WHF5 on W(110) by RPBE//rev-vdW-DF2 (remark: the same calculation in rev-vdW-DF2 missed its lab check; some starts fell apart, so it may be short-lived) => formation energy with W(s), HF(g) and H2(g) as reference states -2.66 eV
EtCp adsorbed on Ru(10-11) by RPBE//rev-vdW-DF2 (remark: the same calculation in rev-vdW-DF2 missed its lab check) => formation energy with CH4(g) and H2(g) as reference states 7.10 eV
interstitial F in amorphous In-Ga-Zn-O with an In:Ga:Zn atomic ratio of 2:1:1, fluoride site in the -1 state, F bound to 2 In (2.14, 2.19 Å), EF at the CB edge, ref. ½F2 by HISS (remark: a learned potential made the glass; not checked against measurements; one site in one model) => formation energy in charge state -1 -4.04 eV
CH3N(CH3)CH2CN(CH)CH3 adsorbate on the Al/Co-terminated CoAl(110) facet by r2SCAN+rVV10//rev-vdW-DF2 (remark: the same calculation in rev-vdW-DF2 missed its lab check; the slab's lower magnetic state isn't used) => formation energy taking CH4(g), NH3(g) and H2(g) as reference states 6.19 eV
an interstitial N2 molecule in amorphous In-Ga-Zn oxide (In:Ga:Zn = 1:2:1), at a site beside a void where it rests at charge 0 as an N2 molecule, with N bonded to no metal, and N bonded to no metal, Fermi level at the conduction band minimum, against N2 gas by HSE06 (relaxed in HSE06) (remark: a learned potential made the glass; not checked against measurements; without dispersion; one site in one model) => formation energy in charge state 0 0.84 eV
Cl_O in amorphous Ga-Zn oxide (Ga:Zn = 2:1), in place of an O atom that had three Ga neighbors at 1.84, 1.86 and 1.87 Å, Fermi level at the bottom of the conduction band, with 1/2 Cl2 and 1/2 O2 as references by HSE06 (relaxed in HSE06) (remark: a learned potential made the glass; not checked against measurements; one site in one model; the ion has left its site, so it's more like an interstitial near a neutral vacancy) => formation energy in charge state -1 2.53 eV
RuH2(PF3)2/RuAl(100) (Al-terminated, Al precoverage 7.4 nm⁻²), in-plane cell area 1.07 nm² by RPBE//rev-vdW-DF2 (remark: the same calculation in rev-vdW-DF2 missed its lab check on clean surfaces) => E_f (vs. Ru(s), HF(g), PH3(g), H2(g)) -4.69 eV
SiClOC(CH3)(CHC(CH3)(O)) adsorption on Ni/Si-terminated NiSi(111) by r2SCAN+rVV10//rev-vdW-DF2 (remark: the same calculation in rev-vdW-DF2 missed its lab check) => E_f vs. CH4(g), H2O(g), SiH4(g), HCl(g) and H2(g) 2.00 eV
SiBrCl2 adsorbed on Si-terminated C54-TiSi2(111) by optB88-vdW//rev-vdW-DF2 (remark: the same calculation in rev-vdW-DF2 missed its lab check) => E_form using HCl, SiH4, HBr and H2 gases as references -3.38 eV
cyclo[CCH2CH2CHCHCH2CH2CH] adsorbed on Ir(111) precovered with 3.9 C per nm², in-plane cell area 1.03 nm² by r2SCAN+rVV10//rev-vdW-DF2 (remark: the same calculation in rev-vdW-DF2 missed its lab check on clean surfaces; the layer rearranges into a higher form than its reference, and a lower one may exist; the search may have missed a lower arrangement of the layer) => formation energy with CH4(g) and H2(g) as reference states 7.62 eV, change in adsorption energy relative to the clean surface (positive = weaker binding) 0.79 eV
MoO on Mo(321) by rev-vdW-DF2 (remark: this method missed its lab check) => formation energy with Mo(s), H2O(g) and H2(g) as reference states -1.48 eV
Cl_O in amorphous In-Ga oxide (In:Ga = 1:2), mean over sites, EF = Ec, versus ½Cl2 and ½O2 by DFT-r2SCAN (remark: a learned potential made the glass; not checked against measurements; some of its traps are shallow in r2SCAN, and may ionise in a larger cell) => formation energy in charge state -1 3.42 eV